Computed values

| compound | symmetry | case | theory | remark | result |
|---|---|---|---|---|---|
| α-quartz SiO$_2$ | - | aluminum at the silicon position neighboring germanium at the silicon position (AlSi–GeSi), net spin 1 μB at charge 0 and 0 μB at charge -1 | DD-r²SCAN | such barriers missed their lab check, and real ones can be far lower | Marcus-theory energy barrier to hole capture, initial charge -1 0.36 eV |
| second TS in the cleavage of the Si-N bond of Si(NH2)3-NHSi(OH)3 by HF with H3O⁺ in water (cluster model of Si₃N₄) | - | 3 further explicit waters, etchant at 1 mol/L, its parts already together, associative path; at this point: Si-O forms | ωB97M-V/SMD//B3LYP-D4 | - | Si-O Wiberg bond order (forming bond) 0.18 |
| amorphous In-Ga-O with In:Ga = 2:1 | - | O atom (neighbours Ga at 1.91 Å (which has 4 O), Ga at 1.92 Å (4 O), In at 2.24 Å (6 O), In at 2.26 Å (6 O)), defect-free, quenched sample 1, 1 eV broadening, energy scale calibrated to ZnO's measured peak | r²SCAN with half a core hole | such values missed their lab check; a learned potential made the glass | rising-edge energy at 0.25 Mb in the O K-edge absorption spectrum 532.84 eV; center of gravity of the O K-edge absorption from 528 to 548 eV 538.91 eV; O K-edge XANES peak energy (peak 1 of 3) 534.9 eV; O K-edge NEXAFS peak energy (2nd peak out of 3) 536.7 eV; O K-edge absorption peak energy (3rd of 3 peaks) 545.5 eV |
| Se vacancy with added NH near the interface of amorphous HfO2 on monolayer WSe2 | - | 1.6 Å into the monolayer WSe2 from interface 1 | TASK | one site in one model; shallow levels aren't counted | charge state of lowest formation energy for E$_F$ from E$_v$ to E$_c$ of monolayer WSe$_2$ 0.00 e |
| acac dissociation from adsorbed Al(C$_2$H$_5$)(acac) on Al-terminated Ni$_2$Al$_3$(10-11) | - | acac: acetylacetonate | RPBE//rev-vdW-DF2 | - | E$_{TS}$ − E$_{IS}$, with the adsorbed reactant as initial state 1.16 eV |
| hexagonal ZrB$_2$ | P6/mmm, No. 191 | silver at the zirconium position (AgZr) | RPBE on r²SCAN geometries | not checked against measurements; may not be converged with the cell's size | solution energy of Ag relative to bulk Ag and bulk Zr 5.72 eV |
| O interstitial defect near the interface between SiO$_2$ and the underlying Si$_3$N$_4$ | - | 1.4 Å into the amorphous Si3N4 from interface 2, bonded to 2 Si at charge +2, bonded to 2 Si at charge -2 | HISS | one site in one model; the glass itself may hold the carrier; includes a wider rearrangement of the stack; the defect moves or rebonds away from this site; not converged with the cell's size; its depth differs with its charge; the same calculation in HSE06 missed its lab check | (+2/+1) charge transition level above the a-Si$_3$N$_4$ VBM 0.43 eV |
| vacancy on the Si site near the interface of HfO$_2$/SiO$_2$ on Si$_{0.75}$Ge$_{0.25}$(001) pseudomorphic to Si | - | 3.1 Å into the Si0.75Ge0.25 from interface 4, the lower (001) face of Si0.75Ge0.25 against SiO2, at a site bonded to 2 Ge + 2 Si, Fermi level at the VBM of Si0.75Ge0.25, against Si | hybrid DFT (HSE06) | one site in one model; a nearby site is lower; a lower state of another sort isn't counted; not checked against measurements | E$_{form}$(q = 0) 3.63 eV |
| bare RuAl(110) | - | ordered monolayer of the alkyne C12H5F17 (R-C≡CH → RCC* + ½ H2, R = 1H,1H,2H,2H-perfluorodecyl), 3.19 molecules per nm², 2 per cell | BEEF-vdW on rev-vdW-DF2 geometries | this kind of calculation missed its lab check; r2SCAN+rVV10's magnetism here may be an artefact; such changes were mostly too negative | ΔΦ 1.08 eV |
| HfO$_2$(-111) (monoclinic, hydroxylated, terminal OH 2.3/nm², bridging OH 2.3/nm²) | - | band of the Hf-O stretch of OH bonded to Hf (mixed with the torsion of OH bonded to Hf; 3 modes per cell) at the reacting site before the step O-H* + HfI4 → O-HfI3* + HI, 1.3 nm² cell | DFT (PBEsol) | such values missed their lab check in r2SCAN+rVV10; less sure, as it couples to atoms that were held | intensity-weighted band center in the harmonic approximation 517 cm⁻¹ |
| reaction Ru(CH3NC(CH3)NCH2)(Me-amd)* → Ru(Me-amd)* + CH3NC(CH3)NCH2* on Ru(10-15) | - | Me-amd: N,N'-dimethylacetamidinate | rev-vdW-DF2 | this method missed its lab check | E$_{TS}$ − E$_{IS}$, with the adsorbed reactant as initial state 0.16 eV |
| H-terminated Si(100)-(2×1) (one H per dimer atom) | - | band of the bend of SiH bonded to three Si (6 modes per cell) at the reacting site before the step Si-H* + Hf(NEt2)4 → Si-Hf(NEt2)3* + HNEt2, 1.2 nm² cell | DFT (PBEsol) | - | intensity-weighted band center in the harmonic approximation 585 cm⁻¹ |
| single germanium vacancy near the boundary between SiO$_2$ and (110) Si$_{0.75}$Ge$_{0.25}$ pseudomorphically strained to silicon | - | 4.8 Å into the Si0.75Ge0.25 from interface 1, at a site bonded to 1 Ge + 3 Si | DFT (r2SCAN) | one site in one model; a nearby site is lower; a lower state of another sort isn't counted; the carrier is trapped on other atoms nearby; the same calculation in HSE06 missed its lab check | effective correlation energy U_eff at charge state 0 0.64 eV; effective correlation energy U_eff at charge state -1 0.15 eV |
| cubic ZnTe | F-43m, No. 216 | gadolinium at the zinc position (GdZn) | r²SCAN+rVV10 with HSE06 band edges + a polaron self-interaction correction | a charge may not be stable; such peaks were too low in GaN; this method missed its lab check on levels | luminescence band maximum for radiative capture of a hole by the defect with charge 0 1.46 eV |
| gaseous InCp3 | - | name: tris(cyclopentadienyl)indium | B2GP-PLYP-D3(BJ)//ωB97X-D3(BJ) | not checked against measurements | vertical ionization energy 7.93 eV; IE_ad 7.44 eV; electron affinity (adiabatic, anion rearranged) 1.31 eV; VDE of the anion after isomerisation 2.01 eV |
| c-BAs | - | chlorine interstitial defect (Cl$_\text{i}$), in the lowest form on its migration path | DFT (r2SCAN) | not checked against measurements | lowest principal value of the force dipole tensor at defect charge q = -1, Fermi level at the top of the valence band (positive when it dilates the crystal) 8.5 eV; middle eigenvalue of the elastic dipole tensor, charge state -1, E$_F$ at the valence band maximum (positive for lattice expansion) 8.9 eV; highest elastic dipole principal value for the defect with charge -1, Fermi level at the top of the valence band (expansion positive) 45.9 eV |
| non-crystalline La$_2$Si$_2$O$_7$ | - | one H2 molecule, at one cell's bottleneck, in a ring of 2 La, 3 Si and 5 O atoms, centred 0.85 Å from the nearest atom of the undisturbed glass, closest contact H to O 2.03 Å | r²SCAN on r²SCAN+rVV10 geometries | not checked against measurements; a learned potential made the glass; bonds of the glass change | activation energy for permeation, from the gas phase to the top of the easiest path through the glass 1.13 eV; migration barrier from the lowest-energy site to the highest saddle point on the most favorable path through the glass 1.12 eV |
| ferroelectric LiNbO$_3$ | R3c, No. 161 | cadmium at the lithium position (CdLi), with the pure elements as reservoirs | r²SCAN with HSE06 band edges | not checked against measurements | defect formation energy at mid-gap 1.78 eV; stable charge state q at midgap E$_F$ 1 e |
| amorphous In-Ga-O with In:Ga = 1:5 | - | In atom (bonded to 4 O and 1 H; to 4 O without the defect; 2.02 Å from the defect) at interstitial H (charge -1; as H on metal; nearest metals Ga at 1.6 Å, In at 2.0 Å, In at 3.3 Å, Ga at 3.4 Å and Ga at 3.5 Å) | HSE06 on r²SCAN geometries | such values missed their lab check, which had only other elements; a learned potential made the glass; usually not the lowest form at this charge | ¹¹⁵In nuclear quadrupole coupling constant (C_Q) -302 MHz |
| gaseous TeH(NEt2) | - | name: (diethylamido)hydridotellurium | binary-encounter-Bethe (BEB) theory on Hartree-Fock orbitals with an ωB97M-V threshold | not checked against measurements | σ$_{ion}$ (total, electron impact, 10 eV) 0.629 Å²; σ$_{ion}$ (total, electron impact, 12 eV) 1.58 Å²; σ$_{ion}$ (total, electron impact, 15 eV) 3.47 Å²; σ$_{ion}$ (total, electron impact, 20 eV) 7.44 Å²; σ$_{ion}$ (total, electron impact, 30 eV) 13.1 Å²; σ$_{ion}$ (total, electron impact, 50 eV) 17.5 Å² |
| gaseous Si(nPr)(OMe)3 | - | name: trimethoxy(propyl)silane | G0W0@ωB97X-D3(BJ)//ωB97X-D3(BJ) | - | vertical ionization energy from occupied level 19 (counted from the HOMO, degenerate levels as one) 19.6 eV |
| a-InGaZnO (In:Ga:Zn = 2:1:1) | - | O atom (bonded to 3 In; 2.69 Å from the defect) at an O vacancy holding two H (charge 0; as two H on metals; the missing O was bonded to 3 In; nearest metals In at 1.9 Å, In at 2.1 Å, In at 2.3 Å, In at 3.1 Å and Ga at 3.4 Å) | LAK on r²SCAN geometries | such values missed their lab check; a learned potential made the glass | oxygen-17 quadrupolar coupling C_Q 3.59 MHz |
| 4H-SiC | P63mc | F on C's site next to Mg on Si's site, 4H polytype, charge 0, spin 1/2, on the hexagonal site of C and the quasi-cubic site of Si, about C1 symmetry, nucleus: F with 2 Si at 1.80 to 2.03 Å and 1 Mg at 2.06 Å, part of the defect, 2.62 Å from the atom with the most spin | hybrid DFT (HSE06) | this charge is never the stable one; in a test radical the isotropic part was over 25% off the all-electron value | ¹⁹F isotropic hfc constant 1279 MHz; anisotropic ¹⁹F hyperfine constant b (A∥ = a + 2b) 62.9 MHz |
| cubic Pt | Fm-3m, No. 225 | Fe_Pt at the 60° 1/2⟨110⟩ dislocation, Burgers vector 1/2⟨110⟩, line along ⟨110⟩, glide plane (111), one defect per 8.3 Å of line | DFT (PBEsol) | - | Fe nearest-neighbour distance in bulk 2.72 Å; Lowdin charge of Fe, bulk 0.62 e; Hirshfeld moment on the Fe atom in the bulk crystal 3.19 μB |
| tetragonal HfSiO$_4$ | I4$_1$/amd, No. 141 | boron at the silicon position neighboring titanium at the hafnium position (BSi–TiHf), charge 0, spin 1/2, about Cs symmetry, nucleus: B with 3 O at 1.40 Å, part of the defect, 2.27 Å from the atom with the most spin | r²SCAN on HSE06 geometries | a lower, rearranged state exists; in a test radical the isotropic part was over 25% off the all-electron value | isotropic ¹¹B hyperfine coupling constant -0.34 MHz; A$_{dip}$(¹¹B) (A∥ = A$_{iso}$ + 2A_dip) 1.51 MHz |
| isolated Pt adatom on a 1T-PtS$_2$ monolayer | - | - | transition-state theory on HSE06//r²SCAN+rVV10 with r²SCAN+rVV10's prefactor | the same calculation in r2SCAN+rVV10 missed its lab check on barriers | jump rate per path along the easiest diffusion direction at 25 °C 4.1e+08 s⁻¹; jump rate per path along the easiest diffusion direction at 100 °C 2.3e+09 s⁻¹; jump rate per path along the easiest diffusion direction at 250 °C 1.6e+10 s⁻¹; jump rate per path along the easiest diffusion direction at 400 °C 4.8e+10 s⁻¹ |
| Cu substituting for Ru at the coincidence interface of RuAl(110) with Ta-terminated WC-type TaN(0001) | - | one solute atom per 1.51 nm², matched at 6:10 surface cells, rotated by 24.7°, TaN strained by 1.6% and -0.5% | DFT (r2SCAN) | not checked against measurements; an idealized interface, with no sites tried inside the TaN | lowest segregation energy, referenced to a substitutional site in bulk RuAl (negative values favour segregation) 0.08 eV |
| cubic Co | Fm-3m, No. 225 | [011]-oriented step edge on the (100) face, unreconstructed, one layer high, from the vicinal (3 -1 1) surface with terraces 3.7 Å wide | DFT (PBEsol) | the same calculation in r2SCAN+rVV10 missed its lab check | step formation energy E$_{step}$ per unit cell along the step 189 meV; step energy per unit length 77.2 meV/Å |
| sapphire (Al$_2$O$_3$) | - | hafnium at the aluminum position neighboring zinc at the aluminum position (HfAl–ZnAl), charge +1, spin 1/2, about C1 symmetry, nucleus: O with 3 Al at 1.82 to 1.94 Å and 1 Zn at 1.92 Å, 3.09 Å from the atom with the most spin | hybrid DFT (HSE06) | HSE06, which gave the structure, may spread the hole too far | isotropic ¹⁷O hyperfine constant A$_{iso}$ -6.39 MHz; axial component of the ¹⁷O hyperfine tensor, (A∥ − A$_{iso}$)/2 -11.7 MHz; e²qQ/h for ¹⁷O 2.73 MHz; η$_Q$ 0.65; N↑ − N↓ in the atom's Voronoi cell 0.066 electrons; s-projected spin magnetization within the atom's PAW sphere 0.001 electrons |
| hexagonal La$_2$O$_3$ | - | iron at the lanthanum position (FeLa), net spin 5 μB at charge 0 and 4 μB at charge -1 | HISS | such values missed their lab check | vertical emission energy for radiative electron capture at charge state 0 1.12 eV; vertical optical transition energy for electron ionization at q = -1 4.47 eV |
| amorphous Ga-Zn-O with Ga:Zn = 5:1 | - | O atom (bonded to 2 Ga and 2 Zn; 2.44 Å from the defect) at an O vacancy holding two H (charge 0; as two H on metals; the missing O was bonded to 3 Ga; nearest metals Ga at 1.8 Å, Ga at 2.1 Å, Ga at 2.2 Å, Ga at 3.1 Å and Zn at 3.4 Å) | HSE06 on r²SCAN geometries | such values missed their lab check; a learned potential made the glass | oxygen-17 quadrupolar coupling C_Q 4.34 MHz |
| polar orthorhombic (Pca21) HfO$_2$ with N on 3.12% of the anion sites and H on 3.12% of the anion sites | - | stress-free, Hf32O60N2H2 cell, uniform polarization reversal through the tetragonal structure | DFT (LDA) | the same calculation in r2SCAN+rVV10 missed its lab check; real films switch at far lower fields | intrinsic coercive field for forward switching, from the steepest slope of the energy path 17.0 MV/cm; ideal coercive field from the steepest point of the switching energy profile, backward 14.1 MV/cm |